Computed values

## (11-20)-oriented SrPtZn surface in P-6m2, 10.8 Å thick
HSE12s+SOC results
remark: doubtful: it includes the strain energy of another functional's geometry
surface formation energy: 0.85 J/m2

## BaCaPdO3 in C2/c
DFT (LDA) results
remark: doubtful: it includes the strain energy of another functional's geometry
ΔE_f: -2.24 eV atom⁻¹

## Fe2Pt3Ni in P4/mmm
hybrid DFT (HSE06) results
remark: doubtful: it includes the strain energy of another functional's geometry
ΔE_f: -0.46 eV atom⁻¹

## WSi2C3, film with its surfaces parallel to the (010) planes, approximately 14 Å thick, indexed in the ordered unit cell, with Sn on the outermost C sites
HISS results
density of states within about 0.2 eV of the Fermi energy: 0.202 states/eV per atom

## (100)-oriented ordered GaP0.2Sb0.8 surface in Imm2, 8.5 Å thick
DFT (LDA) results
remark: doubtful: it includes the strain energy of another functional's geometry
surface formation energy: 0.67 J/m2

## (100)-oriented MgPb2SSe2 surface in Imm2, 8.1 Å thick
vdW-DF3-opt2 results
calculated E_gap: 1.41 eV

## SrPdAuSi2 in I-4m2
PET-MAD-S 1.6 (machine-learned potential) results
Hill shear modulus: 44.16 GPa
isotropic Young's modulus in the Voigt–Reuss–Hill (VRH) scheme: 113.8 GPa
single-crystal elastic constant C11: 148.1 GPa
single-crystal elastic constant C12: 35.69 GPa
single-crystal elastic constant C13: 74.84 GPa
single-crystal elastic constant C33: 149.8 GPa

## La3IrPt in C2/m, copper at the platinum position, substitution level 1/6
SevenNet-0 (machine-learned potential) results
energy of substitution: 2.04 eV

## WRhPt in I4mm, (110) surface, 3.9 Å film
PBEsol+DMFT results
maximum long-time d-shell magnetic moment in the paramagnetic phase: 0.109 μB
largest instantaneous d-shell magnetic moment: 1.262 μB
quasi-particle mass in units of the bare band mass: 1.077

## ordered Ta2.5Nb0.5Rh in P-4m2, neutral vacancy on the tantalum sublattice (site 1 of 2), supercell of 32 atoms
hybrid DFT (HSE06) results
density of states within about 0.4 eV of the Fermi energy: 0.528 states/eV per atom

## (100)-oriented NaMg2AlS4 surface in I-42m, 15.0 Å thick
WC results
EA: 3.59 eV

## Ag2HgGeSOTe2 in P1
DFT (r2SCAN) results
remark: doubtful: it relaxed to a cell whose proportions differ from the given one's by over 8%
bulk elastic modulus: 38 GPa